First-principles data

Co3Cu (Pm-3m) | DFT (PBEsol) (remark: doubtful: it includes the strain energy of another functional's geometry) | formation energy per atom 0.1 eV atom⁻¹
ordered Sn₀.₅Si₀.₅O₂ (P-42₁m, No. 113), (100) face, 9.1 Å slab | DFT (PBE) | E_vac − E_VBM 7.4 eV
ordered Hf₀.₅Zr₀.₅Se₂ (I-4m2, No. 119), (100) face, 7.9 Å slab | DFT (PBEsol) | E_surf 0.4 J m-2
Hf₂PbSrO₆ (I-42m, No. 121), (100) face, 5.7 Å slab | DFT (PBEsol) | E_vac − E_VBM 5.1 eV
WC-type CrC, (11-20) face, 4.0 Å slab | DFT (PBEsol) (remark: doubtful) | E_surf 3.9 J m-2
ordered In₀.₄Ga₀.₂Al₀.₄P (Cm, No. 8), lead at the indium position (site 2 of 2), substituted fraction x = 1/6 | DFT (PBE) | a 13.36 angstrom | lattice constant b 4.022 angstrom | c-axis length 9.930 angstrom | avg. dopant–NN distance (4 neighbors) 2.712 angstrom | relative change in volume per atom 1.498 %
Ni₂Zr (Fd-3m, No. 227) | DFT (PBEsol) | a 6.871 angstrom [experiment: a = 6.902 Å (C15, X-ray diffraction)]
Ti2Ni2GeSi (Pmn21), (100) surface, 5.6 Å film | DFT (PBE) | calculated band gap E_g 0.0 eV
NiPtCoMn (Pmm2, No. 25), (110) face, 4.3 Å slab | DFT (PBEsol) | net magnetic moment μ 1.7 μB per atom
HfSnS4 (Imma) | PET-OMat-S (machine-learned potential) | lowest Γ-point phonon frequency excluding acoustic modes (imaginary reported as negative) 37.16 cm-1
WSeTe (P-6m2, No. 187), neutral tellurium-on-selenium antisite defect, 24-atom supercell at -0.5% (0001) epitaxial strain | r²SCAN+rVV10 | calculated widest band gap in the vicinity of the Fermi level 0.833 eV | calculated HOMO-LUMO energy gap ΔE_HL 0.833 eV
Ge₂SiC₃ (Cm, No. 8) | DFT (r2SCAN) | a 10.52 angstrom | lattice constant b 3.183 angstrom | c-axis length 4.636 angstrom